## Ni$_{2}$PtCoSi$_{4}$ in #38, ordering with Amm2 symmetry, 50% of pairs unlike
HSE06 results
remark: doubtful: it includes the strain energy of another functional's geometry
energy relative to the I4mm order with 100% unlike pairs: -24.46 meV/atom